Computed values

crystal	symmetry	theory	result	measured
Ge3SiH4	P3m1	r2SCAN+rVV10	theoretical density 3.08 g/cm^3; decomposition energy (negative if stable) 98 meV/atom; cohesive energy 3.20 eV atom⁻¹	-
WAl	P4/nmm, no. 129	r2SCAN	theoretical density 11.41 g/cm^3; decomposition energy (negative if stable) 27 meV/atom; cohesive energy 5.90 eV atom⁻¹; electronic DOS g(E_F) 0.40 per eV per atom	-
CsCuO	I4_1/amd, no. 141	r2SCAN	theoretical density 4.35 g/cm^3; decomposition energy (negative if stable) 108 meV/atom; cohesive energy 3.44 eV atom⁻¹	-
orthorhombic FeTe2	-	r2SCAN	theoretical density 8.12 g/cm^3; decomposition energy (negative if stable) 25 meV/atom; cohesive energy 3.13 eV atom⁻¹	density = 8.094 g/cm³ (frohbergite, X-ray), cohesive energy = 3.02 eV per atom (atomization enthalpy at 298 K, from formation enthalpy)
D8m Mo5Si3	-	PBEsol	theoretical density 8.24 g/cm^3; decomposition energy (negative if stable) 144 meV/atom; electronic DOS g(E_F) 0.84 per eV per atom	density = 8.24 g/cm³ (tetragonal)
NiPtO3	R-3, no. 148	r2SCAN+U	theoretical density 9.47 g/cm^3; decomposition energy (negative if stable) 10 meV/atom	-
Cu9Zn5	R-3m	r2SCAN	theoretical density 8.74 g/cm^3; decomposition energy (negative if stable) 49 meV/atom; cohesive energy 3.07 eV atom⁻¹; electronic DOS g(E_F) 0.26 per eV per atom	-
Zr2V3Ni	R-3m, no. 166	r2SCAN	theoretical density 6.83 g/cm^3; decomposition energy (negative if stable) 35 meV/atom; cohesive energy 5.13 eV atom⁻¹; electronic DOS g(E_F) 0.97 per eV per atom	-